Computed values

I4/mmm TiAl3(001) on Fm-3m PbS(100); r2SCAN+rVV10 (remark: this method failed a lab check: work of separation); separation work: 1.84 J/m²